Calculated properties

* (0001) Pt2Te surface (space group P6_3/mmc), 8.7 Å film: rVV10 density of states within about 0.2 eV of the Fermi level 0.558 states/eV per atom
* Fe6MgP4 (space group P-6m2), Zn(Fe) defect (11-fold site), 16.7% Zn: PBEsol density of states within about 0.4 eV of the Fermi level 0.758 states/eV per atom, spin polarisation near the Fermi level -20.53 %, net spin moment of the cell 1.497 μB, largest spin moment on one atom 0.522 μB